First-principles data

ωB97M-V/SMD//B3LYP-D4 run on aqueous Si-Ge scission with HF as the etching species (Si(GeH₃)₃-GeH₃ cluster for SiGe), 3 additional explicit water molecules, 1 M etchant, associative mechanism (remark: this method missed its lab check) finished: complexation free energy at 25 °C (reactant complex minus separated reactants) = 27.3 kJ/mol, relative Gibbs free energy of TS1 (Si-F bond forming and 2 H transfers, 25 °C, separated reactants set to zero) = 103.1 kJ/mol, ΔG of the first intermediate (adduct) vs. separated reactants at 25 °C = 90.4 kJ/mol, relative Gibbs energy ΔG of INT2 (bond cleaved, incoming group bound to the central atom, 25 °C, separated reactants as zero) = 107.6 kJ/mol, G(TS3, 2 H transfers) − ΣG(isolated reactants) at 25 °C = 112.3 kJ/mol, Gibbs free energy change from the separated reactants to the product complex at 25 °C = -18.3 kJ/mol